Computed values

## LaMg<sub>3</sub>N<sub>3</sub> (P-31m, No. 162)
r2SCAN results
density: 4.11 g/cm³
energy above competing phases: 204 meV/atom
cohesive energy: 4.24 eV/atom

## Zr6BeSb2 (P-62m)
r2SCAN results
density: 6.91 g/cm³
energy above competing phases: -62 meV/atom
cohesive energy: 5.39 eV/atom
states at Fermi level: 0.42 per eV per atom

## CuSbCl (P-3m1, No. 164)
r2SCAN+rVV10 results
density: 5.11 g/cm³
energy above competing phases: 95 meV/atom
cohesive energy: 3.14 eV/atom

## hypochlorous anhydride (Cl<sub>2</sub>O) (I4<sub>1</sub>/amd, No. 141)
rev-vdW-DF2 results
density: 2.30 g/cm³